First-principles data

| Compound | Space group | System | Theory | Remark | Result |
|---|---|---|---|---|---|
| monoclinic ordered Hf₀.₅Zr₀.₅O₂ | Pc | Hf-site Cr, alloy with ordered site occupancies, energetically preferred defect structure taken separately for each charge | r²SCAN | not checked against measurements | transition level above valence band (-1/-2) 3.75 eV; pressure coefficient of the transition level's height above the valence band (-1/-2) 23 meV/GPa; pressure coefficient of the transition level's depth below the conduction band (-1/-2) -10 meV/GPa |
| the reaction Ru(acac)2(CO)* → Ru(acac)2* + CO* on Ru(0001) | - | acac: acetylacetonate | RPBE//rev-vdW-DF2 | this method puts whole depositions too far uphill | reaction energy (each species adsorbed separately) -0.05 eV |
| monoclinic InGaZnO₄ | P2/m | O-site N, Ga and Zn ordered in rows, charge 0, spin 1/2, on the O site with 2 Ga and 2 Zn at a mean 2.03 Å, about Cs symmetry, nucleus: O with 2 Ga at 1.88 to 2.20 Å and 2 Zn at 1.97 to 1.98 Å, 2.77 Å from the atom with the most spin, mean of 2 alike | r²SCAN on HSE06 geometries | in a test radical the isotropic part was over 25% off the all-electron value | isotropic ¹⁷O hyperfine coupling a -15.7 MHz; axial ¹⁷O hyperfine coupling b (A∥ = a + 2b) -6.54 MHz |
| the gas-phase reaction SnMe3(NEtMe) → SnHMe3 + MeN=CHMe | - | - | transition-state theory on ωB97M(2)//PBE0-D3(BJ) | not checked against measurements | log10 of the high-pressure rate constant in s⁻¹ (200 °C) -14.5; log10 of the high-pressure rate constant in s⁻¹ (300 °C) -9.6; log10 of the high-pressure rate constant in s⁻¹ (400 °C) -6.1 |
| C | Fd-3m | Au on C's site, charge -1, 2 unpaired electrons, no free-carrier scattering, 1e20 defects/cm³ | r²SCAN + T-matrix and Boltzmann transport | this method missed its lab check on dopants that give free carriers; leaves out scattering by the defect's spin or reorientation; rough, as its spin state depends on the k-points | mean phonon-defect scattering rate from the mass change alone (4 THz) 34 ns⁻¹; mean phonon-defect scattering rate from the mass change alone (6 THz) 1600 ns⁻¹; mean phonon-defect scattering rate from the mass change alone (8 THz) 210 ns⁻¹; mean phonon-defect scattering rate from the mass change alone (12 THz) 72 ns⁻¹; mean phonon-defect scattering rate from the mass change alone (16 THz) 53 ns⁻¹; mean phonon-defect scattering rate from the mass change alone (24 THz) 76 ns⁻¹ |
| amorphous 5:1:3 indium-gallium-zinc oxide | - | O atom (bonded to 1 In, 1 Ga and 2 Zn; 3.12 Å from the defect) at interstitial H (charge +1; as a hydroxyl; nearest metals Zn at 2.4 Å, In at 2.5 Å, In at 2.8 Å, In at 3.0 Å and In at 3.1 Å) | r²SCAN | not checked against measurements; a learned potential made the glass; without the cell's charged background, about 0.2 eV higher per unit of positive charge; with the core hole its sign may differ | initial-state O 1s binding-energy shift (relative to its element's mean in the defect-free film) 0.48 eV; initial-state O 1s binding-energy shift (relative to the same atom without the defect) -0.02 eV |
| diamond cubic Si | Fd-3m | Ga on Si's site next to Ga on Si's site, charge 0 | r²SCAN | such values missed their lab check; one k-point can split like atoms by about 0.3 eV; the frozen core may make Si's shifts 10 to 20% too large | initial-state Si 2p binding-energy shift from the perfect crystal (mean over 6 atoms 3.0 Å from the defect's centre) -0.21 eV; initial-state Si 2p binding-energy shift from the perfect crystal (mean over 2 atoms 4.1 Å from the defect's centre) -0.07 eV; initial-state Si 2p binding-energy shift from the perfect crystal (mean over 4 atoms 4.8 Å from the defect's centre) 0.10 eV; initial-state Si 2p binding-energy shift from the perfect crystal (mean over 2 atoms 4.9 Å from the defect's centre) 0.05 eV |
| SiCl4 adsorbed on fluorinated MgO(111), with 13.1 bridging F per nm² | - | molecular adsorbate, areal density 1.09 nm⁻² | rev-vdW-DF2//r²SCAN+rVV10 | not checked against measurements | adsorption energy (negative if bound) -0.28 eV |
| tetragonal ZrO₂ | - | Zr-site Pb | r²SCAN | - | distance from the Pb atom to its nearest neighbour, O (charge 0) 2.11 Å; displacement of the Pb atom from the lattice site (charge 0) 0.00 Å |
| monoclinic HfO2 | P21/c | N on O's site, on the O site with 3 Hf neighbours at a mean 2.08 Å, net spin 1 μB at charge +2 and 0 μB at charge +1, in a metastable form at charge +2 | HSE06 | one charge is never the lowest (negative U); the host also self-traps holes; from an extrapolated curve; such barriers missed their lab check, and real ones can be far lower | classical capture barrier from the configuration-coordinate curves (hole capture at charge +1) 0.02 eV |
| hydroxylated α-cristobalite SiO₂(101) (single silanols, 4.9 OH/nm²) | - | C atom (in C2H6Si; bonded to 3 H and Si; one of 2 alike) of the adsorbed product of the step O-SiMe2(NMe2)* + H → O-SiMe2* + HNMe2 (earlier: SiMe2(NMe2)2 binds at O-H and loses NMe2 as HNMe2), adsorption density 0.61 nm⁻² | HSE06 ΔSCF on r²SCAN+rVV10 geometries | its lab check passed, but had no case like this; the product may have lower forms | core-level C 1s binding energy (from the vacuum level of the adsorbate-free surface, calibrated to one measured line) 290.03 eV |
| (110)-oriented ZnF₂ surface | - | reaction Zn(NH3)2* + 2 F* → Zn vacancy + ZnF2(NH3)2(g) at a top Zn atom (originally bonded to 5 F), lateral cell area of 1.65 nm² | r²SCAN+rVV10 | not checked against measurements; a state may be metastable | desorption energy of the etch product 4.12 eV |
| thermal ALD of RuAl on Al-terminated RuAl(100) from Ru(tmm)(CO)3, then AlH(CH3)2 | - | doses: 10 Pa for 2 s then 100 Pa for 10 s, with 5 s purges, tmm: trimethylenemethane | a mean-field microkinetic model on r²SCAN+rVV10//rev-vdW-DF2 (worse than guessing on published processes) | this model missed its lab check; growth from the precursor alone may be false; the model has no sink for the precursor's carbon, so any that stays limits growth; no growth of RuAl, with solid C favoured; that may be false, as this functional puts deposition too far uphill; not yet steady | net Al growth per cycle (100 °C) 0.00 atoms/nm²; net Ru growth per cycle (100 °C) 0.00 atoms/nm² |
| amorphous In-Ga mixed oxide with a molar In-to-Ga ratio of 3:1 | - | O atom (bonded to 3 In and 1 Ga; 2.93 Å from the defect) at an O vacancy (charge 0; the missing O was bonded to 1 In and 2 Ga; nearest metals Ga at 1.6 Å, Ga at 1.9 Å, In at 2.0 Å, Ga at 3.2 Å and In at 3.2 Å) | HSE06 on r²SCAN geometries | such values missed their lab check; a learned potential made the glass | quadrupole coupling C_Q of ¹⁷O -2.61 MHz |
| OH⁻ + CrO₂(OH) fragmentation channel in DEA to gaseous CrO₂(OH)₂ | - | - | r²SCAN-D4//ωB97X-D3(BJ) | not checked against measurements; the double hybrid and the other functionals disagree | thermochemical threshold energy at 0 K 2.18 eV |
| gas-phase reaction Ta(NEtMe)5 → Ta(NEtMe)4 + NEtMe | - | - | a collision-limit estimate on ωB97M(2)//PBE0-D3(BJ) | not checked against measurements | log10 of an upper bound on the high-pressure rate constant in s⁻¹ (200 °C) -10.3; log10 of an upper bound on the high-pressure rate constant in s⁻¹ (300 °C) -4.7; log10 of an upper bound on the high-pressure rate constant in s⁻¹ (400 °C) -0.8 |